DFT results

According to ωB97X-D3(BJ), the gas-phase ligand exchange AlH(CH3)2 + Si(CH3)3(N(CH3)2) → AlH(N(CH3)2)(CH3) + Si(CH3)4 has a newly formed Al–N bond distance in product 1 of 1.78 Å, a Mayer's bond order for the new aluminum-nitrogen bond in the first-listed product of 1.17, an Al Hirshfeld charge (first product) of 0.53 e, a new Si–C bond length in the second product of 1.88 Å, a second-product Mayer bond order for the newly created Si–C bond of 1.12 and a Hirshfeld charge on Si in the second product of 0.39 e.